SmGaSb2 (C2221); r²SCAN; density: 6.08 g/cm³; energy above competing phases: 460 meV/atom; states at Fermi level: 0.41 per eV per atom; vs expt.: SmGaSb2 (orthorhombic, C2221): density 7.467 g/cm³ (single crystal, calculated from lattice parameters, X-ray)
HfPdGa (#187); PBE; density: 11.33 g/cm³; cohesive energy: 4.91 eV/atom; states at Fermi level: 0.77 per eV per atom
HoCo2Ge2 (I4/mmm); PBE; density: 9.03 g/cm³; energy above competing phases: -74 meV/atom; states at Fermi level: 0.60 per eV per atom
NaHg (#227); r²SCAN; density: 7.83 g/cm³; energy above competing phases: 24 meV/atom; cohesive energy: 1.01 eV/atom; states at Fermi level: 0.37 per eV per atom